compound; space group; system; functional; remark; cleaving energy [J m⁻²]
In2NCl; Pmn2_1, No. 31; freestanding sheet, 2L; DFT (LDA); -; 0.39
SnO; Pmn2_1, No. 31; freestanding sheet, 2L; PBE+D3(BJ); -; 0.41
WSTe; P6_3mc, No. 186; freestanding sheet, 2L; MACE-MPA-0+D3(BJ) (machine-learned potential); -; 0.71
BiSbTe3; R3m, No. 160; freestanding sheet, 1L nanosheet; MACE-MPA-0+D3(BJ) (machine-learned potential); -; 0.51
6H-CdI2; P3m1; sheet, 2 layers; PBEsol+D3(BJ); -; 0.38
InTe; R3m, No. 160; freestanding sheet, 1L nanosheet; PBE+D3; doubtful; 0.26
Ga3SeS2; C2/m, No. 12; freestanding sheet, 3L; RPBE+D4; -; 0.44
C2As2Te; P-3m1, No. 164; freestanding sheet, 1L nanosheet; PBEsol+D3(BJ); -; 1.06
2H-WSSe; -; freestanding sheet, 3L; r²SCAN+D3(BJ); -; 0.54
Sb2S3; C2/m, No. 12; freestanding sheet, 3L; PBE+D3(BJ); -; 0.31
beta-GaS; -; freestanding sheet, 1L nanosheet; DFT (LDA); -; 0.14
InBi2SbTe6; Pm, No. 6; freestanding sheet, 2L; PET-OMat-S+D3(BJ) (machine-learned potential); -; 0.44
BP; P6_3/mmc, No. 194; freestanding sheet, 2L; DFT (LDA); -; 0.18
PbSiAs2; R3m, No. 160; freestanding sheet, 3L; PET-OMat-S+D3(BJ) (machine-learned potential); -; 0.26
VSnS3Se; P21/m; sheet, 2 layers; PBE+D3(BJ); -; 0.39
2H-SnS2; P-3m1, No. 164; freestanding sheet, 2L; revPBE+D3(BJ); -; 0.60
ordered WSe1.5Te0.5; C2/m, No. 12; freestanding sheet, 1L nanosheet; MACE-MPA-0+D3(BJ) (machine-learned potential); -; 0.50
alpha-MoHg2O4; C2/c, No. 15; freestanding sheet, 2L; rev-vdW-DF2; -; 0.55
ordered GeS0.5Se0.5; Pmc2_1, No. 26; freestanding sheet, 1L nanosheet; rev-vdW-DF2; doubtful; 0.49
orthorhombic SiP; Cmc21; sheet, 1 layer; rev-vdW-DF2; -; 0.32
In4Te2SeS; Pm; sheet, 1 layer; PBE+D3(BJ); -; 0.29
BAs; P63/mmc; sheet, 2 layers; rev-vdW-DF2; -; 0.34
tetragonal BiOI; P4/nmm, No. 129; freestanding sheet, 1L nanosheet; PBE+D3(BJ); -; 0.31
CdSbSe3; C2/m, No. 12; freestanding sheet, 1L nanosheet; PBE+D3(BJ); -; 0.35